Simulation summary

Formula; Space group; Case; Method; Remark; Result
gas-phase ion-pair formation e⁻ + Ta(NtBu)(NEt2) → Ta(NtBu)⁻ + NEt2⁺ (rearranged) + e⁻; -; -; ωB97M-V//ωB97X-D3(BJ); not checked against measurements; thermodynamic threshold energy at 0 K 8.35 eV
polar orthorhombic (Pca21) Hf0.5Zr0.5O2 with In on 6.25% of the cation sites and Ta on 6.25% of the cation sites; -; stress-free, one quasi-random Hf14Zr14In2Ta2O64 cell, single domain, axis 1 the long one and 3 along the polarization as counted from fluorite; r²SCAN+rVV10; not checked against measurements; "piezoelectric tensor component d33 -2.4 pm/V; piezoelectric tensor component d31 -3.6 pm/V; piezoelectric tensor component d32 -2.0 pm/V; piezoelectric tensor component d15 -3.0 pm/V; piezoelectric tensor component d24 7.3 pm/V; clamped-film piezoelectric coefficient d33,f along c -4.05 pm/V"
Si-I; -; Ni in an interstitial position, neutral; DFT-PBEsol; -; "Ni–Si interatomic distance (3 closest Si neighbours) 2.30 Å; distance from Ni to each of its 4th through 6th closest Si neighbors 2.39 Å; interatomic distance r(Ni–Si) to the 7th closest Si atom 3.00 Å"
adsorbed cyclo[CH2CH2CH2CHCH] on the Si-terminated IrSi(011) surface (axes b < a < c); -; -; rev-vdW-DF2; this method missed its lab check on binding energies; "Gibbs free energy change on adsorption (harmonic) at 200 °C and 10 Pa 0.17 eV; Gibbs free energy change on adsorption (harmonic) at 300 °C and 10 Pa 0.46 eV; Gibbs free energy change on adsorption (harmonic) at 400 °C and 10 Pa 0.74 eV"
dissociative electron ionisation of an isolated MnI molecule into Mn⁺, neutral I and 2 outgoing electrons; -; -; B2GP-PLYP-D3(BJ)//ωB97X-D3(BJ); "not checked against measurements; includes a large, rough spin-orbit shift"; thermodynamic threshold energy at 0 K 9.55 eV
reaction Al(dmap)I* → AlI* + dmap* on Al/Ni-terminated NiAl(110); -; dmap: 1-dimethylamino-2-propoxide; optB88-vdW//rev-vdW-DF2; this method puts whole depositions too far uphill; ΔEr (each adsorbed species calculated separately) 1.03 eV
o-HfO2; Pca2_1; substitutional C on the O site next to substitutional Ta on the Hf site, charge -1, at a 4-fold site of O, C1 symmetry, atom: the defect's C, with 1 Ta, 3 Hf and 4 O as neighbours; DFT-r2SCAN; -; "on-site IFC along the stiffest principal axis (rest of the lattice fixed) 35.7 eV/Å²; on-site IFC (intermediate axis, other atoms fixed) 19.3 eV/Å²; self-force constant along the softest principal axis with the rest of the lattice frozen 16.2 eV/Å²"
rock-salt MgO supercell with 1 of its 16 Mg atoms replaced by Be; -; (111) film at +2% biaxial strain, space group Cm; r²SCAN+rVV10; not checked against measurements; "O character of the VBM 0.98; CBM O fraction 0.50; CBM Mg fraction 0.44; CBM Be fraction 0.06"
Al-terminated CsCl-type IrAl(100) with a flat, clean surface; -; primitive surface cell; PBEsol + SOC + Boltzmann transport; the same calculation in r2SCAN missed its lab check on pure metals; "complement of the specularity parameter, 1 - p (0 for specular scattering) 0.054; thickness-normalized surface resistivity contribution, Δρ·t per surface, thick film 2.76 μΩ cm nm; diffuse scattering fraction 1 - p before relaxation (0 for specular scattering) 0.106; (ρ − ρ_bulk)·d per surface of a thick film in the fully diffuse limit 50.92 μΩ cm nm"
ZnGaInO4; P2/m; F in an interstitial position next to H in an interstitial position, Ga and Zn ordered in rows, charge 0, C1 symmetry, local vibrational mode: the highest of 6, mainly a stretch of O-H; HSE06 at r²SCAN's lattice; -; harmonic vibrational frequency (84-site supercell, single k-point) 3706 1/cm
AlCl3 adsorbate on the clean (111) surface of platinum; -; coverage 0.94 per nm², intact; r²SCAN+rVV10; -; "deformation energy of the substrate 0.13 eV; distortion energy of the adsorbate, E_dist,ads 1.33 eV; interaction energy of the strained adsorbate and surface in the distortion/interaction analysis -3.58 eV; ΔEc,nl on adsorption (nonlocal dispersion term) -0.54 eV; change in zero-point vibrational energy on adsorption 0.02 eV; highest harmonic vibrational frequency of the adsorbate 539 1/cm"
MoP2; Cmc21; r2SCAN structure, axes a < c < b; HSE06 + Boltzmann transport with a constant mean free path; not checked against measurements; "Δρ⊥/ρ0 (orbital, averaged over three axes, Bλ = 100 T·nm) 0.66 %; Δρ⊥/ρ0 (orbital, averaged over three axes, Bλ = 1000 T·nm) 38 %; ordinary (orbital) longitudinal magnetoresistance averaged over three axes at a field–mean-free-path product of 100 T nm 0.090 %; ordinary (orbital) longitudinal magnetoresistance averaged over three axes at a field–mean-free-path product of 1000 T nm 4.0 %"